{"compound": "breakdown of HCOOH* into HCO* and OH* on an Ir(111) surface carrying a preadsorbed F layer of 11.6 atoms per nm²", "system": "1.03 nm² cell", "method": "harmonic transition-state theory on RPBE//rev-vdW-DF2", "lg(k_fwd/s⁻¹) at 200 °C": 1.8, "lg(k_fwd/s⁻¹) at 300 °C": 3.6, "lg(k_fwd/s⁻¹) at 400 °C": 4.9, "base-10 logarithm of the per-site reverse rate constant in s⁻¹ at 300 °C and unit coverages": 9.3}
{"compound": "*Rh(C2H5)F5 → *Rh(C2H4)F5 + *H on the Al/Rh-terminated RhAl(110) facet", "method": "harmonic transition-state theory on r2SCAN+rVV10//rev-vdW-DF2", "remark": "the same calculation in rev-vdW-DF2 missed its lab check on barriers; only an estimate, as no saddle converged; a reactant or product has no intact minimum", "base-10 logarithm of the per-site reverse rate constant in s⁻¹ at 300 °C and unit coverages": 3.9}
{"compound": "MoO2F on the (110) surface of molybdenum", "method": "rev-vdW-DF2", "remark": "this method missed its lab check on binding energies", "adsorption free energy in the harmonic approximation at 200 °C and 10 Pa [eV]": -3.90, "adsorption free energy in the harmonic approximation at 300 °C and 10 Pa [eV]": -3.62, "adsorption free energy in the harmonic approximation at 400 °C and 10 Pa [eV]": -3.34}
{"compound": "gas-phase dissociation Zr(OEt)3 → Zr(OEt)2 + OEt", "method": "B2GP-PLYP-D3(BJ)//ωB97X-D3(BJ)", "remark": "not checked against measurements; a ground state's spin is unsure; a structure keeps a stray imaginary mode", "BDE(0 K) [eV]": 5.29}